Calculated properties

* cobalt disilicide (CoSi₂) (space group Fm3̄m), suspended (100)-oriented film, 1.24 nm in thickness,, ordered array of 7.1 oxygen adatoms per nm² on the upper face of 9 atomic layers ending in silicon on both sides: r²SCAN (remark: magnetic here, unlike the bulk, perhaps spuriously) O height above the topmost atom of the film 1.13 Å, smallest O adatom–Si nearest-neighbour separation 1.72 Å